Computed values

r²SCAN gives the (21-34) surface of Mg3RuO6 [R-3] a WF of 5.70 eV. G0W0 with spin-orbit coupling gives KBaAsO$_4$ [Pnma] a computed E$_g$ of 7.23 eV. an optimally tuned hybrid (PBE-based) predicts that magnesium selenate [Cmcm] has an optimally tuned short-range exact-exchange fraction of 31.1 % and a spread of the WF selected for tuning of 1.59 Å². the study of a defect in DD-RSH-CAM (with r²SCAN's lattice and size correction) predicts that the sulfur vacancy in Zn$_4$SeS$_3$ [R3m] has a defect acceptor level above the VBM (DD-RSH-CAM) of 2.97 eV, a depth of the deepest CTL from the closest band edge (DD-RSH-CAM functional) of 1.52 eV and a DD-RSH-CAM donor ionisation energy E$_{CBM}$ − E$_D$ of the anion vacancy of 1.76 eV.